Q: What does r²SCAN+rVV10 give for the reaction S-S + HBr → S-Br + H-S of one molecule with one S-S bond in non-crystalline GeS₂ (at one 2.06 Å bond picked for a low product, with the attacked S bonded to 1 S and 1 Ge, and the leaving S to 1 S and 1 Ge at an angle of 114° to the bond, at the transition state) (remark: a learned potential made the glass)?
A: The imaginary-mode wavenumber with the rest of the host held rigid is 54 cm^-1, the d(S_attacked–S_leaving) is 2.04 Å, the S–Br_mol distance at the attacked S is 3.09 Å, the separation between the incoming molecule's Br and the transferred H is 2.92 Å and the d(S_leaving–H_transferred) is 1.38 Å.

Task: estimate the r²SCAN+rVV10 result for the reaction Sr-O + NH3 → Sr-NH2 + H-O of one molecule with one Sr-O bond in non-crystalline SrTiO₃ (at one 2.54 Å bond picked for a low transition state, with the attacked Sr bonded to 6 O, and the leaving O to 1 Ti and 3 Sr at angles of 98°, 109° and 133° to the bond, at the transition state) (remark: a learned potential made the glass; other bonds change too; the attacked bond doesn't fully break).
Answer: imaginary-mode wavenumber with the rest of the host held rigid 734 cm^-1, Sr–O distance for the scissile bond (attacked to departing atom) 2.64 Å, Sr–N_mol distance at the attacked Sr 2.78 Å, separation between the incoming molecule's N and the transferred H 1.38 Å and d(O_leaving–H_transferred) 1.17 Å

Q: What does r²SCAN+rVV10 give for the reaction Si-N + HBr → Si-Br + H-N of one molecule with one Si-N bond in amorphous SiOCN with 11 at.% H (Si₄₀O₄₀N₁₈C₁₀H₁₄ model) (at one 1.69 Å bond picked for a low transition state, with the attacked Si bonded to 2 O and 2 N, and the leaving N to 1 H and 2 Si at angles of 117° and 135° to the bond, at the transition state) (remark: the glass is a bond-switching model; the highest of 2 saddles; the attacked bond doesn't fully break)?
A: The imaginary-mode wavenumber with the rest of the host held rigid is 72 cm^-1, the Si–N distance for the scissile bond (attacked to departing atom) is 1.86 Å, the Si–Br_mol distance at the attacked Si is 2.83 Å, the separation between the incoming molecule's Br and the transferred H is 3.63 Å and the d(N_leaving–H_transferred) is 1.03 Å.

Task: estimate the r²SCAN+rVV10 result for the reaction Hf-O + H2S → Hf-SH + H-O of one molecule with one Hf-O bond in non-crystalline HfSiO₄ (one representative 2.07 Å bond, the attacked hafnium having 6 O neighbours and the leaving O having 1 Si and 2 Hf neighbours at 100° and 141° from the bond, at the transition state) (remark: a learned potential made the glass; the attacked bond doesn't fully break).
Answer: imaginary-mode wavenumber with the rest of the host held rigid 917 cm^-1, Hf–O distance for the scissile bond (attacked to departing atom) 2.17 Å, Hf–S_mol distance at the attacked Hf 2.67 Å, separation between the incoming molecule's S and the transferred H 1.66 Å and d(O_leaving–H_transferred) 1.23 Å

Task: estimate the r²SCAN+rVV10 result for the reaction B-N + H2S → B-SH + H-N of one molecule with one B-N bond in a-BN with sp² hybridization (at one 1.48 Å bond picked for a low transition state and for a low product, with the attacked B bonded to 3 N, and the leaving N to 3 B at angles of 102° and 143° to the bond, at the transition state) (remark: the glass is a bond-switching model; the highest of 2 saddles).
Answer: imaginary-mode wavenumber with the rest of the host held rigid 43 cm^-1, B–N distance for the scissile bond (attacked to departing atom) 1.94 Å, B–S_mol distance at the attacked B 2.03 Å, separation between the incoming molecule's S and the transferred H 1.37 Å and d(N_leaving–H_transferred) 2.89 Å

Q: What does r²SCAN+rVV10 give for the reaction Ge-Ge + H2S → Ge-SH + H-Ge of one molecule with one Ge-Ge bond in amorphous GeSe (at one 2.5 Å bond picked for a low product and as typical, with the attacked Ge bonded to 3 Se and 1 Ge, and the leaving Ge to 4 Ge at angles of 82°, 107° and 112° to the bond, at the transition state) (remark: a learned potential made the glass)?
A: The imaginary-mode wavenumber with the rest of the host held rigid is 225 cm^-1, the d(Ge_attacked–Ge_leaving) is 3.17 Å, the Ge–S_mol distance at the attacked Ge is 2.32 Å, the separation between the incoming molecule's S and the transferred H is 1.38 Å and the d(Ge_leaving–H_transferred) is 2.31 Å.

Task: estimate the r²SCAN+rVV10 result for the reaction Si-O + HBr → Si-Br + H-O of one molecule with one Si-O bond in non-crystalline Hf₂Si₂O₅N₂ (at the transition state for one 1.61 Å bond selected for low TS energy, attacked Si coordinated to 3 O and 1 N, leaving O to 2 Si at 176° to that bond) (remark: a learned potential made the glass; the attacked bond doesn't fully break).
Answer: imaginary-mode wavenumber with the rest of the host held rigid 464 cm^-1, Si–O distance for the scissile bond (attacked to departing atom) 1.73 Å, Si–Br_mol distance at the attacked Si 2.80 Å, separation between the incoming molecule's Br and the transferred H 1.72 Å and d(O_leaving–H_transferred) 1.22 Å

Task: estimate the r²SCAN+rVV10 result for the reaction As-As + H2 → As-H + H-As of one molecule with one As-As bond in amorphous As2Se3 (at one 2.51 Å bond picked for a low transition state and as typical, with the attacked As bonded to 1 Se and 2 As, and the leaving As to 2 Se and 1 As at angles of 89° and 107° to the bond, at the transition state) (remark: a learned potential made the glass; other bonds change too).
Answer: imaginary-mode wavenumber with the rest of the host held rigid 286 cm^-1, d(As_attacked–As_leaving) 2.51 Å, As(attacked)–H(attacking, from the molecule) distance 2.84 Å, attacking hydrogen–transferred hydrogen separation 1.23 Å and d(As_leaving–H_transferred) 1.64 Å

Task: estimate the r²SCAN+rVV10 result for the reaction Si-Si + NH3 → Si-NH2 + H-Si of one molecule with one Si-Si bond in non-crystalline SiOₓ of composition x = 1.75 (Si₄₀O₇₀ cell) (at one 2.37 Å bond picked for a low transition state, with the attacked Si bonded to 2 O and 2 Si, and the leaving Si to 3 O and 1 Si at angles of 103°, 112° and 117° to the bond, at the transition state) (remark: the glass is a bond-switching model; other bonds change too).
Answer: imaginary-mode wavenumber with the rest of the host held rigid 1151 cm^-1, d(Si_attacked–Si_leaving) 2.67 Å, Si–N_mol distance at the attacked Si 1.89 Å, separation between the incoming molecule's N and the transferred H 1.47 Å and d(Si_leaving–H_transferred) 1.68 Å

Q: What does r²SCAN+rVV10 give for the reaction Si-H + H2 → Si-H + H2 of one molecule with one Si-H bond in amorphous SiCN:H with a hydrogen content of 21 at.% (simulation cell Si₄₆N₃₂C₂₆H₂₈) (at one 1.46 Å bond picked as typical, with the attacked Si bonded to 1 H and 3 N, and the leaving H to 1 Si, at the transition state) (remark: the glass is a bond-switching model; other bonds change too)?
A: The imaginary-mode wavenumber with the rest of the host held rigid is 1122 cm^-1, the Si–H distance for the scissile bond (attacked to departing atom) is 1.72 Å, the Si(attacked)–H(attacking, from the molecule) distance is 1.64 Å, the attacking hydrogen–transferred hydrogen separation is 1.16 Å and the distance d between the departing hydrogen and the hydrogen being transferred is 0.95 Å.

Q: What does r²SCAN+rVV10 give for the reaction Na-O + H2 → Na-H + H-O of one molecule with one Na-O bond in non-crystalline Na₂Si₂O₅ (at one 2.34 Å bond picked for a low transition state and for a low product, with the attacked Na bonded to 4 O, and the leaving O to 1 Si and 3 Na at angles of 101°, 104° and 135° to the bond, at the transition state) (remark: a learned potential made the glass; other bonds change too; the attacked bond doesn't fully break)?
A: The imaginary-mode wavenumber with the rest of the host held rigid is 316 cm^-1, the Na–O distance for the scissile bond (attacked to departing atom) is 3.44 Å, the Na(attacked)–H(attacking, from the molecule) distance is 2.21 Å, the attacking hydrogen–transferred hydrogen separation is 2.91 Å and the d(O_leaving–H_transferred) is 0.96 Å.

Q: What does r²SCAN+rVV10 give for the reaction Si-O + HCl → Si-Cl + H-O of one molecule with one Si-O bond in amorphous SiO2 of ordinary density, built by bond switching (at one 1.62 Å bond picked as typical, with the attacked Si bonded to 4 O, and the leaving O to 2 Si at an angle of 156° to the bond, at the transition state) (remark: the glass is a bond-switching model; the attacked bond doesn't fully break)?
A: The imaginary-mode wavenumber with the rest of the host held rigid is 384 cm^-1, the Si–O distance for the scissile bond (attacked to departing atom) is 1.84 Å, the Si–Cl_mol distance at the attacked Si is 2.34 Å, the separation between the incoming molecule's Cl and the transferred H is 2.76 Å and the d(O_leaving–H_transferred) is 0.98 Å.

Task: estimate the r²SCAN+rVV10 result for the reaction Ge-Se + H2S → Ge-SH + H-Se of one molecule with one Ge-Se bond in non-crystalline GeSe₂ (TS for attack on Ge with 4 Se ligands, at one bond of length 2.4 Å selected for a low transition state, leaving Se attached to 2 Ge at 81° relative to the bond) (remark: a learned potential made the glass).
Answer: imaginary-mode wavenumber with the rest of the host held rigid 188 cm^-1, Ge–Se distance for the scissile bond (attacked to departing atom) 3.01 Å, Ge–S_mol distance at the attacked Ge 2.47 Å, separation between the incoming molecule's S and the transferred H 1.47 Å and d(Se_leaving–H_transferred) 1.99 Å

Task: estimate the r²SCAN+rVV10 result for the reaction Si-C + CH3OH → Si-OCH3 + H-C of one molecule with one Si-C bond in organosilicate glass (SiCOH) with 25% of the bridging O atoms replaced by CH₂ (Si₃₂C₁₆O₄₈H₃₂ supercell) (at one 1.84 Å bond picked for a low product, with the attacked Si bonded to 3 O and 1 C, and the leaving C to 2 H and 2 Si at angles of 106°, 111° and 117° to the bond, at the transition state) (remark: the glass is a bond-switching model).
Answer: imaginary-mode wavenumber with the rest of the host held rigid 979 cm^-1, Si–C distance for the scissile bond (attacked to departing atom) 2.25 Å, Si–O_mol distance at the attacked Si 1.79 Å, separation between the incoming molecule's O and the transferred H 1.18 Å and d(C_leaving–H_transferred) 1.36 Å

Q: What does r²SCAN+rVV10 give for the reaction Si-N + HBr → Si-Br + H-N of one molecule with one Si-N bond in Si-rich a-SiN:H with 13 at.% H (Si₅₂N₅₆H₁₆ model) (transition state (‡), representative 1.75 Å Si–N bond, Si with 1 H and 3 N, departing N with 3 Si at 108° and 133° to the bond) (remark: the glass is a bond-switching model; the highest of 2 saddles)?
A: The imaginary-mode wavenumber with the rest of the host held rigid is 1003 cm^-1, the Si–N distance for the scissile bond (attacked to departing atom) is 1.82 Å, the Si–Br_mol distance at the attacked Si is 3.16 Å, the separation between the incoming molecule's Br and the transferred H is 1.70 Å and the d(N_leaving–H_transferred) is 1.43 Å.